Calculated properties

B-type holmia was studied in r2SCAN, where its gravimetric heat capacity at constant volume (298 K) equals 0.268 kJ/(kg K).
Within r2SCAN+rVV10, triclinic GeK2Se3 [P-1] is found to have a gravimetric heat capacity at constant volume (298 K) of 0.370 kJ/(kg K).
trigonal Ge4O9Sr [P321] was studied in r2SCAN, where its gravimetric heat capacity at constant volume (298 K) equals 0.476 kJ/(kg K).
Within r2SCAN, Rb2Cu(H2P2O7)2·2H2O [P-1] is found to have a gravimetric heat capacity at constant volume (298 K) of 0.697 kJ/(kg K).
Within r2SCAN, BiIn2SbO8 [Cmmm] is found to have a gravimetric heat capacity at constant volume (298 K) of 0.333 kJ/(kg K).
Within r2SCAN, cubic Au3LaO12Sc4 [Im-3] is found to have a gravimetric heat capacity at constant volume (298 K) of 0.351 kJ/(kg K).
LaV3O9 [C2221] was studied in r2SCAN, where its gravimetric heat capacity at constant volume (298 K) equals 0.544 kJ/(kg K).
rhombohedral CaFGe [R-3m] was studied in r2SCAN, where its gravimetric heat capacity at constant volume (298 K) equals 0.523 kJ/(kg K).
Within r2SCAN, tetragonal AsBiCa4O [I4mm] is found to have a gravimetric heat capacity at constant volume (298 K) of 0.352 kJ/(kg K).
CaRu2O6 [P-31m] was studied in r2SCAN, where its gravimetric heat capacity at constant volume (298 K) equals 0.500 kJ/(kg K).
monoclinic Ca2O8Sn3 [C2/m] was studied in r2SCAN, where its gravimetric heat capacity at constant volume (298 K) equals 0.443 kJ/(kg K).
Within r2SCAN, MgZrO3 [R-3] is found to have a gravimetric heat capacity at constant volume (298 K) of 0.581 kJ/(kg K).
orthorhombic LiMnO4V [Cmcm] was studied in r2SCAN+U, where its gravimetric heat capacity at constant volume (298 K) equals 0.737 kJ/(kg K).
orthorhombic sodium hydrogen cyanamide [Pbcm] was studied in r2SCAN, where its gravimetric heat capacity at constant volume (298 K) equals 1.23 kJ/(kg K).
monoclinic CoCr2SSe3 [Cm] was studied in r2SCAN, where its gravimetric heat capacity at constant volume (298 K) equals 0.374 kJ/(kg K).
tetragonal B2Ca2GeO7 [P-42_1m] was studied in r2SCAN, where its gravimetric heat capacity at constant volume (298 K) equals 0.673 kJ/(kg K).